Task: estimate the r²SCAN+rVV10 result for the reaction O-[C3H9Si]* + Hf(NMe2)4 → O-Hf(NMe2)3* + [C3H9Si]NMe2 (Hf(NMe2)4 = tetrakis(dimethylamido)hafnium) at a full inhibitor layer of (dimethylamino)trimethylsilane (bound by SiMe3(NMe2) + H* → SiC3H9* + C2H7N; 2.8 per nm²), less one molecule per cell, on OH-terminated wz-CoO(0001), 5.7 bridge-bonded OH per nm², a model for cobalt's native oxide (1.40 nm² surface unit cell).
Answer: reacting Si-N distance at the transition state 1.86 Å, reacting Hf-O distance at the transition state 2.04 Å, reacting Si-O distance at the transition state 2.22 Å and reacting Hf-N distance at the transition state 2.48 Å

Q: What does r²SCAN+rVV10 give for the reaction O-[C5H10F3Si]* + Hf(NMe2)4 → O-Hf(NMe2)3* + [C5H10F3Si]NMe2 (Hf(NMe2)4 = tetrakis(dimethylamido)hafnium) at a full inhibitor layer of (dimethylamino)dimethyl(3,3,3-trifluoropropyl)silane (bound by SiMe2(C2H4CF3)(NMe2) + H* → SiC5H10F3* + C2H7N; 1.7 per nm²) on amorphous HfO2 with 6.7 OH per nm² (1.19 nm² cell) (remark: an unconfirmed saddle; one patch of a glass that a learned potential made; other bonds change too)?
A: The reacting Si-N distance at the transition state is 2.36 Å, the reacting Hf-O distance at the transition state is 2.14 Å, the reacting Si-O distance at the transition state is 1.81 Å and the reacting Hf-N distance at the transition state is 2.15 Å.